{"compound": "OH-terminated amorphous InGaZnO₄ (6.9 OH nm⁻²)", "system": "surface Zn atom (bonded to 4 O; 2.5 Å below the adsorbate-free surface's top heavy atom) beside intact adsorbed SiMe2(NMe2)2, coverage 0.86 per nm²", "method": "r²SCAN ΔSCF on r²SCAN+rVV10 geometries", "remark": "its lab check passed, but had no case like this; one small patch, and a learned potential made the glass; the surface is metastable, as it has a lower form; its calibration, in a metal, may not carry over; a bond of the surface opens", "BE(Zn 2p3/2) relative to E_vac of the surface prior to adsorption (single-line experimental calibration) [eV]": 1025.80}
{"compound": "hydroxylated wurtzite ZnO(10-10), with 3.0 terminal OH, 3.0 bridging OH and 3.0 H2O per nm²", "method": "HSE06 ΔSCF on r²SCAN+rVV10 geometries", "remark": "its calibration, in a metal, may not carry over", "Zn 2p3/2 binding energy (interior line, about 6 Å deep, referenced to the vacuum level, calibrated to one measured line) [eV]": 1025.85}